First-principles data

| Formula | Space group | Functional | Result | experiment |
|---|---|---|---|---|
| Ra2Cu2US5 | No. 12 | DFT (r2SCAN) | electron density of states mass 8.3 m_e; effective density of conduction states at 300 K 6e+20 per cm³; distance to the next conduction band of its spin 0.13 eV; hole mass 2.5 m_e; hole density of states mass 3.3 m_e; effective density of valence states at 300 K 1.5e+20 per cm³ | - |
| Sc5Mg | No. 123 | DFT (r2SCAN) | mean Bader charge (Mg) -0.71 e | - |
| CuBr | P63/mmc | DFT (r2SCAN) | electron density of states mass 0.22 m_e; effective density of conduction states at 300 K 2.6e+18 per cm³; distance to the next conduction band 2.01 eV; hole mass 1.2 m_e; hole density of states mass 4.3 m_e; effective density of valence states at 300 K 2.2e+20 per cm³ | CuBr (F-43m): hole mass 1.4 m_e (weighted average) |
| LaPt2Zn3 | C2/m | DFT (r2SCAN) | formation energy -0.75 eV per atom | - |
| Sr2FeInO5 | No. 36 | r2SCAN+U | log moment slope with log volume 0.06; hydrostatic bulk modulus 105 GPa | - |
| BiAlRuO6 | No. 102 | DFT (r2SCAN) | formation energy -1.66 eV per atom | - |
| Rb2NaFeO4 | C2 | r2SCAN+U shifted to the HSE06 gap | calculated onset above band gap 0.10 eV; onset of direct absorption at 10 per μm 2.84 eV; direct absorption at 589 nm 0.00 per μm; efficiency of an ideal solar cell 0.5 μm thick by direct absorption 8.4 % | - |
| Sr3GaN3 | No. 176 | DFT (r2SCAN) | mean Bader basin volume (Sr) 19.5 Å³; mean Bader basin volume (Ga) 14.7 Å³; mean Bader basin volume (N) 20.4 Å³ | - |